Compound; Symmetry; Case; Functional; Remark; Si-29 contact hyperfine constant [MHz]; Anisotropic ²⁹Si hyperfine constant b (A∥ = a + 2b) [MHz]
4H-SiC; P63mc; vanadium (V, which isn't a vacancy) on Si's site next to interstitial F, 4H polytype, charge -1, spin 1/2, on the hexagonal site of Si, about Cs symmetry, nucleus: Si with 4 C at 1.89 to 1.91 Å, 3.11 Å from the atom with the most spin, mean of 2 alike; HSE06 hybrid DFT; "a mean over unlike nuclei or directions; the isotropic part lacks core polarization"; -7.19; -0.81